Simulation summary

* reaction Ir(MeCp)(chd)* + O* → Ir(cyclo[C(CH2)CHCHCHCH])(chd)* + OH* on Ir(111) precovered with 7.4 O per nm², 1.61 nm² cell, chd: 1,3-cyclohexadiene: r2SCAN+rVV10//rev-vdW-DF2 (remark: the same calculation in rev-vdW-DF2 missed its lab check on clean surfaces' barriers; the clean surface's cell may differ in width) difference in gas-referenced transition-state energy between the covered and clean surfaces (covered − clean) 1.07 eV
* reactant complex of the gas-phase ligand exchange MoO2Br2 + Al(N(CH3)2)3 → MoO2(N(CH3)2)Br + Al(N(CH3)2)2Br, total electron spin 0: ωB97M-V//ωB97X-D3(BJ) (remark: not checked against measurements) ΔH(298 K) relative to separated reactants -124.4 kJ mol⁻¹
* monolayer of NbOBr2 isostructural with NbOI2, in a form that is antipolar, with alternate rows of cells reversed, on the polar form's lattice: r2SCAN (remark: not checked against measurements) total energy minus that of the polar form 0.9 meV per 8-atom cell
* hydroxylated monoclinic ZrO2(-111), with 4.5 bridging OH per nm², tricarbonyl(trimethylenemethane)ruthenium adsorbed on a full inhibitor layer of butanethiol (bound by BuSH + OH* → C4H9S* + H2O; 3.0 per nm²), 1.33 nm² cell, gas at 10 Pa: transition-state theory on HSE06-D3(BJ)//r2SCAN+rVV10 (remark: not checked against measurements; with estimated vibrations) common logarithm of the fraction of sites occupied by the intact molecule at equilibrium at 250 °C, disregarding reactions -5.8
* Ca-Nb co-doped wurtzite GaN with 16.7% Ca and 8.33% Nb on the cation sites, fully relaxed Ga36Ca8Nb4N48 supercell, one special quasi-random structure: PBEsol (remark: not checked against measurements) c-axis longitudinal acoustic velocity with piezoelectric stiffening 6.76 km/s
* aqueous conversion of [Sr(OH)2(H2O)6] (distorted square antiprismatic, singlet) to [Sr(OH)2(H2O)4] (trigonal prismatic, singlet), balancing H2O in the liquid state: LC-ωPBE-D3(BJ)/SMD//B3LYP-D4 with no outer waters (remark: not checked against measurements) ΔG⦵ at 25 °C 5.7 kJ mol⁻¹
* gaseous HfMe4, name: tetramethylhafnium: B2GP-PLYP-D3(BJ)//ωB97X-D3(BJ) (remark: not checked against measurements; the ion is at best metastable) electron affinity (adiabatic) -0.31 eV, anion vertical detachment energy 0.53 eV
* the reaction Al(hfac)(CH3)* → Al(hfac)* + CH3* on Rh(111), hfac: hexafluoroacetylacetonate: harmonic transition-state theory on optB88-vdW//rev-vdW-DF2 (remark: the same calculation in rev-vdW-DF2 missed its lab check on barriers) decadic logarithm of the forward rate coefficient in s⁻¹ at 200 °C 4.8, decadic logarithm of the forward rate coefficient in s⁻¹ at 300 °C 6.0, decadic logarithm of the forward rate coefficient in s⁻¹ at 400 °C 6.9, log10 of the reverse reaction rate per site in s⁻¹ at unit coverages and 300 °C 11.5
* hcp-Ru STGB (11-21)[1-100] with B solute, 0.84 nm² per solute atom: r2SCAN (remark: not checked against measurements; the host has moments that may be an artifact) free-surface segregation energy, ΔE_seg^FS, relative to interstitial solute in bulk Ru, for the lowest-energy site on either fracture surface (negative = segregation favored) -1.90 eV
* clean CoSi2(111) with the surface stacking sequence Si/Co/Si, N atom (bonded to 2 C and Zr, and to Si of the surface; one of 3 alike) of intact adsorbed Zr(NMe2)4, adsorbate coverage of 0.91 per nm²: RPBE ΔSCF on r2SCAN+rVV10 geometries (remark: not checked against measurements) N 1s core-electron binding energy shift ΔCEBE relative to N with 2 C and Zr as bonded neighbours in Zr(NMe2)4 vapour, after adding the work function of the surface without the adsorbate 1.16 eV
* reaction cyclo[CCCHCHCH]* → CCHCHCHC* on Al/Sc-terminated Al3Sc(111): rev-vdW-DF2 (remark: this method missed its lab check) activation barrier relative to the adsorbed reactant 1.21 eV
* isolated neutral P–Cd atom pair, lowest-lying state found, unrestricted orbitals: scalar-relativistic r2SCAN S² expectation value at an internuclear distance of 1.2 Å 0.76, S² expectation value at an internuclear distance of 1.3 Å 0.76, S² expectation value at an internuclear distance of 1.4 Å 0.76, S² expectation value at an internuclear distance of 1.5 Å 0.76, S² expectation value at an internuclear distance of 1.6 Å 0.76, S² expectation value at an internuclear distance of 1.8 Å 0.76